LAK on r²SCAN geometries predicts that a Ga atom (bonded to 4 O; 2.83 Å from the defect) at interstitial H (charge -1; as H on metal; nearest metals In at 1.8 Å, Ga at 1.9 Å, Ga at 2.5 Å, Ga at 2.8 Å and In at 3.8 Å) in a-InGaZnO4 obtained at a quenching rate of 3 K ps⁻¹ (remark: such values missed their lab check; a learned potential made the glass; usually not the lowest form at this charge; includes a lasting rearrangement of the glass) has a C_Q(⁷¹Ga) of 15.7 MHz.